Simulation summary

r2SCAN+rVV10 predicts that the reaction O-H* + MoCl5 → O-MoCl4* + HCl at a full inhibitor layer of butanoic acid (bound by nPrCOOH + OH* → C4H7O2* + H2O; 3.4 per nm²) on amorphous SiO2 with 4.1 OH per nm² (1.45 nm² cell) (remark: not checked against measurements; an unconfirmed saddle; one patch of a glass that a learned potential made; the slab has a lower form) has an E_TS relative to the separated reactants of 1.55 eV, a reaction barrier from the adsorbed state of 2.82 eV and a TS energy on the inhibited surface relative to that on the uninhibited surface, each at its best site of 1.97 eV.
LAK with a full core hole on r2SCAN geometries predicts that an O atom (neighbours Zn at 1.94 Å (which has 3 O), Zn at 1.96 Å (4 O), Zn at 2.11 Å (4 O), Zn at 2.26 Å (4 O); 2.72 Å from the defect) at an O vacancy (charge 0; the missing O was bonded to 1 In, 1 Ga and 2 Zn; nearest metals Ga at 1.7 Å, Zn at 1.7 Å, In at 1.8 Å, Zn at 2.3 Å and In at 3.4 Å) in amorphous In-Ga-Zn oxide (In:Ga:Zn = 1:1:2) (1 eV broadening, energy scale calibrated to ZnO's measured peak) (remark: not checked against measurements; a learned potential made the glass) has a cross section at the 1st of 2 maxima in the O K-edge NEXAFS spectrum of 1.08 Mb and an O K-edge XAS peak cross-section (peak 2 of 2) of 0.45 Mb.
LDA on r2SCAN+rVV10 geometries predicts that an isolated slab with 6 metal-atom layers built from bulk P21/c HfO₂ in the (1̄11) orientation (bare, doped with 1 Ta for Hf and 1 N for O per 44 Å² cell, dopants in the middle layers) (remark: not checked against measurements) has a solution energy (taking up monoclinic TaON and giving off monoclinic HfO2) of 0.547 eV per Ta and an absolute change on doping in the vacuum-level difference between the two faces of 0.13 eV.
scalar-relativistic ωB97M-V gives the isolated neutral Al–Co diatomic system (lowest-energy state found, zero impact parameter, as a function of c.m. collision energy) (remark: not checked against measurements) a distance of closest approach at 1000 eV of 0.4422 Å and a distance of closest approach at 3000 eV of 0.2927 Å.
TASK predicts that near-interface oxygen vacancy in a-SiO₂/a-InGaZnO₄ (d_int = 1.2 Å (in a-InGaZnO₄, from interface #2)) (remark: one site in one model; a metastable level in HSE06; the same calculation in HSE06 missed its lab check) has a thermodynamic transition level ε(+1/0) relative to the valence band maximum of amorphous InGaZnO₄ of 1.01 eV.
HSE06 predicts that the Zr vacancy in ordered Hf₀.₅Zr₀.₅O₂ (Pc, No. 7) (total magnetization (μB): 1 for q = -3, 0 for q = -4, metastable minimum for q = -4) (remark: one charge is never the lowest (negative U); such energies were too low in their lab check) has a vertical emission energy for recombination of a conduction band electron with the defect in charge state -3 of 2.09 eV and an optical ionization energy (vertical) for electron detrapping from charge -4 of 5.16 eV.
r2SCAN gives Cu diffusing interstitially in Ta₄N₅ (I4/m, No. 87) (remark: not checked against measurements; a lower path may be missing) a migration energy along [001] of 4.18 eV, an E_m (3D), upper bound of 4.78 eV and a highest saddle-point energy along the Cu diffusion path relative to bulk Cu of 6.70 eV.
LDA predicts that Ga₀.₇₅Sc₀.₂₅N with 2.08% cation-site B doping in the layered-hexagonal (h-BN-type) phase, layers held planar (fully relaxed, single Ga₃₅Sc₁₂BN₄₈ SQS) (remark: not checked against measurements) has an a of 3.366 Å and a lattice parameter c of 4.559 Å.